First-principles data

GW (G₀W₀@PBE) predicts that Ge4SSeTe2 (space group Pm) (at 1.5 GPa) has a calculated smallest valence-to-conduction band gap at the same k-point of 0.717 eV.

PET-OMat-S (machine-learned potential) gives trigonal Ge3SeTe2 (space group P-3m1) a mean atomic volume of 25.6 A^3/atom.

rVV10 predicts that trigonal GeBi2Sb2Se7 (space group P3m1) (ε_biax = +0.5% in the (0001) plane) has a mean atomic volume of 28.3 A^3/atom.

PBEsol gives orthorhombic Mo7CrN8 (space group Pmm2) a mean atomic volume of 9.6 A^3/atom.

PET-OMAD-S (machine-learned potential) predicts that hexagonal GaSe (space group P63/mmc) (remark: doubtful: it includes the strain energy of another functional's geometry) has a heat of formation of -0.29 eV atom⁻¹. In the lab, GaSe (phase not stated) shows a formation enthalpy of -38 kcal/mol (298 K).

rev-vdW-DF2 predicts that cubic perovskite CaSnO3 has an effective mass of electrons of 0.21 mₑ.

PBE predicts that a two-dimensional crystal of VMoTe4 (keeping the WMoTe4 lattice) has an average nearest-neighbor distance of 2.721 Å, a z_max − z_min of the atomic positions of 4.084 Å and an avg. NN distance at the V site (8 neighbors) of 2.769 Å.

PET-OMat-S (machine-learned potential) gives orthorhombic HfVAsP (space group Imm2) a Hill-averaged shear modulus GH of 66.91 GPa, an aggregate Young's modulus Y (VRH) of 172.2 GPa, an isotropic Poisson ratio (VRH) of 0.287, an aggregate compressional wave velocity VP of 5.188 km s⁻¹, a polycrystalline shear wave velocity of 2.834 km s⁻¹ and a Debye temperature derived from elastic moduli of 368.1 K.

HSE06 gives tetragonal perovskite BaTiO3 (+1% biaxial strain in (001), no Poisson relaxation) a calculated smallest valence-to-conduction band gap at the same k-point of 3.531 eV. Experimentally, unstrained BaTiO3 (P4mm) has a smallest direct gap of 3.05 eV (298 K, optical absorption).

PET-OMAD-S (machine-learned potential) gives orthorhombic Zr4SiC (space group Imma) a Hill-averaged shear modulus GH of 32.43 GPa, an aggregate Young's modulus Y (VRH) of 85.84 GPa, an isotropic Poisson ratio (VRH) of 0.324, an aggregate compressional wave velocity VP of 4.661 km s⁻¹, a polycrystalline shear wave velocity of 2.380 km s⁻¹ and a Debye temperature derived from elastic moduli of 294.6 K.

PBE gives tetragonal NaAgPdH4 (space group P4/nmm) a calculated band-gap energy of 0.64 eV.

PET-OMat-S+D3(BJ) (machine-learned potential) predicts that hexagonal WMoS2Te2 (space group P-6m2) (ε_biax = +3% in the (0001) plane) has an E_strain of 23.02 meV/atom and a half-trace of the in-plane stress tensor (compression negative) of 5.750 GPa.